rev-vdW-DF2//r2SCAN+rVV10 gives the reaction Hf* + 4 F* + 2 C2H6(g) → Hf vacancy + HfF2(C2H5)2(g) + 2 HF(g) at a top Hf atom (originally bonded to 6 F) on amorphous form of HfOF2 (1.39 nm² supercell) (remark: r2SCAN+rVV10 missed its lab check on which materials etch; one site of one small amorphous model) an overall reaction energy per atom removed of 6.97 eV.

DFT-PBEsol predicts that the band of the bend of OH bonded to Ga and In (the lower in wavenumber of 2 such; one mode per cell) at the reacting site before the step O-ZrCl3* + H2O → O-ZrCl2(OH)* + HCl (earlier: ZrCl4 binds at O-H and loses Cl as HCl) on amorphous InGaZnO4 with 6.9 OH per nm² (1.2 nm² cell) (remark: not checked against measurements; one small patch, and a learned potential made the glass; other bonds also changed, which the equation doesn't show; less sure, as it couples to atoms that were held; rough, from few k-points) has an infrared intensity (per cell, summed over both in-plane directions) of 42 km/mol.

rev-vdW-DF2 predicts that the reaction MoH2Cp2* → MoH2(Cp)* + (Cp)* on Mo(110) precovered with 1.7 (Cp) per nm² (supercell area of 1.75 nm²) (remark: this method missed its lab check on clean surfaces' barriers; an adsorbate's ring lies on the surface, and has nearly left its metal) has an activation barrier from the adsorbed reactant of 0.30 eV.

DFT (r2SCAN) gives V_Si near the SiO2/Si0.25Ge0.75(001) interface (Si0.25Ge0.75 strain-relaxed) (layer: amorphous SiO2, distance from interface 1: 0.2 Å, bonded atoms: 2 O + 2 Si) (remark: one site in one model; one charge is only metastable; the defect moves or rebonds away from this site; includes a wider rearrangement of the stack; the same calculation in HSE06 missed its lab check) a transition level above valence band of Si0.25Ge0.75 (0/-1) of 0.75 eV.

HSE06 on r2SCAN+rVV10 geometries predicts that (Mg, Ti) co-doped layered hexagonal AlN with 16.7% Mg and 16.7% Ti on the cation sites, layers held flat (Al32Mg8Ti8N48 SQS supercell, one configuration, coherent with wurtzite (0001) at 0% biaxial strain) (remark: this method missed its lab check) has a calculated band gap (counting any defect levels) of 1.4 eV.

PBEsol + harmonic transition-state theory on rescaled r2SCAN geometries and vibrations gives H diffusing interstitially in tetragonal CNTi2 (I4_1/amd) (excluding tunneling effects, slowest principal axis of D, parallel to the (001) plane) (remark: not checked against measurements; most of the impurity would be trapped at vacancies, so a measured diffusivity would be lower) a log10 of the diffusivity in m²/s (100 °C) of -11.6, a log10 of the diffusivity in m²/s (400 °C) of -9.3, a log10 of the diffusivity in m²/s (800 °C) of -8.2 and a log10 of the diffusion prefactor D0 in m²/s (400 °C) of -6.4.

PBEsol on r2SCAN geometries predicts that K diffusion by exchange with a vacancy in hexagonal Pd2Si (P-62m) (Pd-site substitutional–vacancy pair, vacancy also on the Pd site) (remark: not checked against measurements; activation energies built on it missed their lab check) has a migration barrier (within the (001) plane) of 1.42 eV, a upper bound on the migration barrier (in all three dimensions) of 4.19 eV and a top of the highest hop in which the guest moves (above the lowest guest-vacancy pair) of 1.29 eV.

r2SCAN+rVV10 gives the etch step (*N)SiF3 + CH3F(g) → *N(CH3) + SiF4(g) (CH3F breaking the last Si-N back bond; once the site has reacted with 2 HF) on amorphous Si3N4 terminated with 4.3 F atoms and 4.3 NH groups per nm² (initial d(Si-F) = 1.57, 1.58, 1.58 Å and d(Si-N) = 1.67 Å at the reacting Si, 1.67 Å bond broken, cell area 1.16 nm²) (remark: its edge-sharing tetrahedra may be unusually reactive; one patch of a glass that a learned potential made; one site of one small amorphous model; the surface is metastable, as it has a lower form) a length of the new N-C bond in the product of 1.46 Å.

LAK on r2SCAN geometries predicts that an O atom (bonded to 2 Ga and 1 Zn; 2.98 Å from the defect) at interstitial H (charge -1; as H on metal; nearest metals Zn at 1.8 Å, In at 2.0 Å, Zn at 2.6 Å, Ga at 2.8 Å and Ga at 2.9 Å) in amorphous In-Ga-Zn-O (In:Ga:Zn = 1:3:2) (remark: such values missed their lab check; a learned potential made the glass; usually not the lowest form at this charge) has a quadrupole coupling C_Q of ¹⁷O of 5.09 MHz.

HSE06 on r2SCAN+rVV10 geometries gives wurtzite-type Al0.75Sc0.25N with zinc substituted on 8.33% and titanium on 8.33% of the cation sites (zero external stress, single Al28Sc12Ti4Zn4N48 SQS cell, lowest-lying free (unconstrained) switching path found, 48-f.u. cell) a calculated band gap (at the transition state) of 2.8 eV.

DFT (r2SCAN) predicts that orthorhombic CMo2 (Pbcn) (ζ-Fe2N-type structure (a < c < b), uniaxial tension along [100], other stresses relaxed) has a distance between the Mo-C neighbours that the load stretches most (at 0% tensile strain) of 2.104 Å, a distance between the Mo-C neighbours that the load stretches most (at 1% tensile strain) of 2.106 Å, a distance between the Mo-C neighbours that the load stretches most (at 2.5% tensile strain) of 2.111 Å, a distance between the Mo-C neighbours that the load stretches most (at 5% tensile strain) of 2.119 Å, a distance between the Mo-C neighbours that the load stretches most (at 7.5% tensile strain) of 2.128 Å and a distance between the Mo-C neighbours that the load stretches most (at 10% tensile strain) of 2.138 Å.

DFT (r2SCAN) predicts that a single O atom inserted into amorphous Ti38B25N37 (one cell, ground-state site, nearby Ti at 1.91, 1.94, 2.05 and 2.07 Å) (remark: a learned potential made the glass) has a vibrational frequency of O in the fixed host (lowest of three modes) of 293 cm⁻¹, a vibrational frequency of O in the fixed host (middle of three modes) of 576 cm⁻¹ and a vibrational frequency of O in the fixed host (highest of three modes) of 623 cm⁻¹.